compound, symmetry, case, functional, remark, result
beta-Si3N4, #176, "Hg-on-Si substitution, charge state -2", r2SCAN meta-GGA, -, "N Bader charge (one atom, 3.2 Å from the defect center) -2.31 e; N Bader charge (one atom, 3.4 Å from the defect center) -2.31 e"
2H-AlN, -, "H interstitial, charge +1, atom: N with 1 H at 1.01 Å and 3 Al at 1.90 Å, 1.0 Å from the defect", r2SCAN meta-GGA, -, ground-state partial charge on nitrogen from Bader analysis -1.95 e; Bader charge difference Δq of N (defective minus pristine crystal) 0.45 e
a-SiO2 functionalized with OH at 4.1 groups/nm², -, "N atom (in C6H14NSi; bonded to 2 C and Si; accepting an H bond from O) of the adsorbed product of the step O-H* + SiMe3(NC4H8) → O-SiMe2(NC4H8)* + CH4, adsorption density 0.69 nm⁻²", r2SCAN on r2SCAN+rVV10 geometries, "one small patch, and a learned potential made the glass; the surface is metastable, as it has a lower form; the product may have lower forms", "Bader effective charge of nitrogen in the ground state -1.46 e; N Bader charge (core-hole state, incl. hole charge) -1.30 e; Bader electron gain ΔN of the adsorbate in response to core ionization (overestimates the transferred charge) 0.14"
GaN(10-10) surface with every topmost Ga capped by one NH2 and every topmost N by one H, -, "surface N atom (bonded to H and Ga, and to Si of the adsorbate; accepting an H bond from N, donating an H bond to N; 0.1 Å above the adsorbate-free surface's top heavy atom) beside the adsorbed product of the step N-H* + SiMe3(NMe2) → N-SiMe3* + HNMe2, adsorption density 1.01 nm⁻²", r2SCAN on r2SCAN+rVV10 geometries, the product may have lower forms, "Bader effective charge of nitrogen in the ground state -1.76 e; N Bader charge (core-hole state, incl. hole charge) -1.45 e"
bare Ru(0001), -, "N atom (in N2; bonded to N) of reacted N2O (split into N2 (on Ru) and O (on Ru)), coverage 0.99 per nm²", r2SCAN on r2SCAN+rVV10 geometries, other products may be lower, "Bader effective charge of nitrogen in the ground state 0.34 e; N Bader charge (core-hole state, incl. hole charge) -0.65 e; Bader electron gain ΔN of the adsorbate in response to core ionization (overestimates the transferred charge) 1.00"
monoclinic HfO2, P21/c, "Sn on Hf's site next to interstitial N, charge -3, on the O site with 3 Hf at 2.04 to 2.14 Å, atom: N with 3 Hf at 2.12 to 2.24 Å, 1 Sn at 2.14 Å and 5 O at 2.45 to 2.74 Å, part of the defect", r2SCAN meta-GGA, -, ground-state partial charge on nitrogen from Bader analysis -1.58 e